RhCo₃ in Cmmm; PBEsol; electronic DOS in a window of about ±0.2 eV centered on the Fermi energy 1.324 states/eV per atom; near-EF spin polarization -57.13 %; maximum local spin moment 1.902 μB
BiVTe₄ in C2/m; PBEsol; electronic DOS in a window of about ±0.2 eV centered on the Fermi energy 0.828 states/eV per atom; near-EF spin polarization 42.15 %; maximum local spin moment 1.439 μB
Hf₂Rh in I4/mcm, +2% biaxial strain in the (100) plane; r²SCAN; electronic DOS in a window of about ±0.2 eV centered on the Fermi energy 0.976 states/eV per atom; ΔE vs. the undeformed cell 4.565 meV per atom; average in-plane normal stress (+ tensile, − compressive) 2.326 GPa
NbO₂ in P4₂/mnm, on the lattice of IrO2; PBEsol; electronic DOS in a window of about ±0.2 eV centered on the Fermi energy 0.735 states/eV per atom